FeCo3B4 in Pm, no. 6 / DFT (r2SCAN) / density of states N(E) averaged over approximately E_F ± 0.2 eV 0.320 states/eV per atom / spin polarization P close to the Fermi level -44.92 % / largest single-site spin moment (m_max) 1.514 μB
Sc2FeAg in P4/mmm, no. 123 / DFT (r2SCAN) / density of states N(E) averaged over approximately E_F ± 0.2 eV 0.462 states/eV per atom / average Fermi velocity 5.002 10⁵ m/s
L21 VNi2Al / PBEsol+SOC / density of states N(E) averaged over approximately E_F ± 0.2 eV 0.969 states/eV per atom
CrSn2 in P6222, -1.5% biaxial strain in the (0001) plane / r2SCAN+SOC / density of states N(E) averaged over approximately E_F ± 0.2 eV 0.578 states/eV per atom / largest single-site spin moment (m_max) 3.364 μB / largest magnitude of the atomic orbital moment μ_L 0.017 μB
TaTi3C2Ge2 in Pmm2, no. 25, -1.6% [001] uniaxial strain / DFT (PBEsol) (remark: doubtful: the average over energy may be far from the value at the Fermi level itself, and can even change the other way) / density of states N(E) averaged over approximately E_F ± 0.2 eV 0.558 states/eV per atom
InTi2C in R-3m, no. 166 / MS0 / density of states N(E) averaged over approximately E_F ± 0.2 eV 0.313 states/eV per atom / average Fermi velocity 4.672 10⁵ m/s
Ta3Pd2 in I4/mmm, no. 139, (100) biaxial strain, ε = +3% / DFT (PBEsol) / density of states N(E) averaged over approximately E_F ± 0.2 eV 0.715 states/eV per atom / E_strained − E_unstrained 11.74 meV/atom / average in-plane stress (σ_xx + σ_yy)/2 (tensile > 0) 2.801 GPa
Fe2Ni in P-3m1, no. 164, (11-20) biaxial strain, ε = -2% / DFT (LDA) / density of states N(E) averaged over approximately E_F ± 0.2 eV 1.581 states/eV per atom / average Fermi velocity 2.422 10⁵ m/s / spin polarization P close to the Fermi level -14.27 % / largest single-site spin moment (m_max) 2.000 μB
Ti2FeIr in P4/mmm, no. 123 / vdW-DF2 / density of states N(E) averaged over approximately E_F ± 0.2 eV 0.715 states/eV per atom / average Fermi velocity 3.420 10⁵ m/s / spin polarization P close to the Fermi level 37.65 % / largest single-site spin moment (m_max) 0.981 μB
Sc5In4Ga in P4/mmm, no. 123 / DFT (r2SCAN) / density of states N(E) averaged over approximately E_F ± 0.2 eV 0.835 states/eV per atom
Cr3Sn in Pm-3n, no. 223, with the lattice vectors of Cr3Al / DFT (PBEsol) / density of states N(E) averaged over approximately E_F ± 0.2 eV 0.792 states/eV per atom / isotropic shear modulus μ (Hill approximation) 145.1 GPa / Hill-averaged Young's modulus 384.2 GPa / elastic tensor component C11 615.4 GPa / elastic tensor component C12 237.4 GPa / elastic tensor component C44 121.5 GPa
NiVGe in I4/mmm, no. 139 / SCAN / density of states N(E) averaged over approximately E_F ± 0.2 eV 0.949 states/eV per atom
TaMoCo5Pt in P4/mmm, no. 123 / r2SCAN+rVV10 / density of states N(E) averaged over approximately E_F ± 0.2 eV 0.384 states/eV per atom / spin polarization P close to the Fermi level -36.34 % / largest single-site spin moment (m_max) 0.641 μB
VWB4 in Pmmm / DFT (r2SCAN) / density of states N(E) averaged over approximately E_F ± 0.2 eV 0.420 states/eV per atom
NiAl in P213, no. 198 / DFT (LDA) / density of states N(E) averaged over approximately E_F ± 0.2 eV 0.351 states/eV per atom
Ta in Fd-3m, no. 227 / DFT (r2SCAN) / density of states N(E) averaged over approximately E_F ± 0.2 eV 1.036 states/eV per atom / relative energy vs. the Cccm polymorph 7.190 meV/atom
PbCu2O3 in Cmmm, no. 65 / HISS / density of states N(E) averaged over approximately E_F ± 0.2 eV 0.225 states/eV per atom
Mn2NiAl3 in P4/mmm / DFT (LDA) / density of states N(E) averaged over approximately E_F ± 0.2 eV 0.544 states/eV per atom / spin polarization P close to the Fermi level -42.62 % / largest single-site spin moment (m_max) 1.895 μB
SnPt2STe4Se in Cm, no. 8, shear strain of +1.5% between the [001] and [010] directions / HSE06+D3(BJ) / density of states N(E) averaged over approximately E_F ± 0.2 eV 0.097 states/eV per atom
Sc2Hf2CoIrCu2 in P-4m2, +4.5% biaxial strain in the (100) plane, other dimensions held / DFT (PBEsol) / density of states N(E) averaged over approximately E_F ± 0.2 eV 0.787 states/eV per atom / E_strained − E_unstrained 59.60 meV/atom / average in-plane stress (σ_xx + σ_yy)/2 (tensile > 0) 11.97 GPa
Au2In3Sb2 in Fmm2, no. 42, pressure: 4 GPa / N12 / density of states N(E) averaged over approximately E_F ± 0.2 eV 0.399 states/eV per atom
BSe in P63/mmc, no. 194 / r2SCAN+rVV10 / density of states N(E) averaged over approximately E_F ± 0.2 eV 0.179 states/eV per atom / average Fermi velocity 11.36 10⁵ m/s / relative energy vs. the R-3m polymorph 1273 meV/atom
Zr3Ta3In2 in I4mm, no. 107, with the lattice vectors of Ta3Nb3In2 / hybrid DFT (HSE06) / density of states N(E) averaged over approximately E_F ± 0.2 eV 0.582 states/eV per atom
Ti2NbCo3 in Amm2, no. 38, pressure: 10 GPa / DFT (r2SCAN) / density of states N(E) averaged over approximately E_F ± 0.2 eV 0.933 states/eV per atom / spin polarization P close to the Fermi level -34.40 % / largest single-site spin moment (m_max) 1.464 μB